{"formula": "MoReSn₂S₈", "sg": "P6̄m2", "xc": "r2SCAN+rVV10", "electronic density of states near the Fermi level (within about 0.4 eV) [states/eV per atom]": 0.223}
{"formula": "Ni3B", "sg": "I-4", "case": "(100) surface, 8.3 Å film", "xc": "hybrid DFT (HSE06)", "electronic density of states near the Fermi level (within about 0.2 eV) [states/eV per atom]": 0.399}
{"formula": "V₂MoGe₆", "sg": "C222", "xc": "DFT-PBEsol", "remark": "without LO-TO splitting", "highest optical phonon frequency at Γ [cm^-1]": 285}
{"formula": "Ti₄AlCN₂", "sg": "P6₃/mmc", "case": "P on the N site (PN), x_P = 8.33%", "xc": "hybrid DFT (HSE06)", "electronic density of states near the Fermi level (within about 0.4 eV) [states/eV per atom]": 0.294}
{"formula": "Nb6NiAu", "sg": "Pm-3", "case": "neutral Au vacancy, 32-atom cell, from the pure elements", "xc": "DFT (r2SCAN)", "defect formation enthalpy ΔHf [eV]": 3.5}
{"formula": "Ag₃CuIn₈", "sg": "P422", "case": "neutral Ag interstitial (Agᵢ), 24-atom simulation cell, with respect to the elemental phases", "xc": "hybrid DFT (HSE06)", "remark": "doubtful: it includes the strain energy of another functional's geometry", "defect formation enthalpy ΔHf [eV]": 0.9}
{"formula": "Ag6BiSbS4Se4", "sg": "P1", "xc": "DFT (r2SCAN)", "mean atomic volume [Å^3/atom]": 26}
{"formula": "Mn3Zn2Ga2", "sg": "C2/m", "case": "(100) surface, 4.5 Å film", "xc": "DFT (r2SCAN)", "remark": "doubtful", "electron work function [eV]": 4.3}